DFT results

formula  symmetry  system  method  defect formation enthalpy ΔHf [eV]
orthorhombic Co2PuSi2  Fmmm, #69  Co_Pu^{0}, 30-atom cell, from the pure elements  PBEsol  3.4
Sc2IrAl  P4/mmm  neutral Sc-on-Al antisite, 32-atom cell, from the pure elements  PBEsol  1.6